Computed values

- Cu2InAlO4 (P2/m): r2SCAN meta-GGA softest optical mode frequency at q = 0 (negative if unstable) 65.21 cm^-1, isotropic average of the lattice thermal conductivity tensor at room temperature 17.23 W/(m K), κ_l,avg (300 K, no isotope scattering) 17.50 W/(m K)
- Al3AuCa3Si2 (P-62m, No. 189): DFT (PBEsol) softest optical mode frequency at q = 0 (negative if unstable) 102.7 cm^-1
- Ni2CoFe (P4/mmm, No. 123), +2% biaxial strain in the (001) plane: MEAM (force field) softest optical mode frequency at q = 0 (negative if unstable) 181.7 cm^-1
- V2NbHfN4 (P3m1, No. 156): SevenNet-l3i5 (machine-learned potential) (remark: doubtful: it relaxed to a cell whose proportions differ from the given one's by over 8%) softest optical mode frequency at q = 0 (negative if unstable) 65.73 cm^-1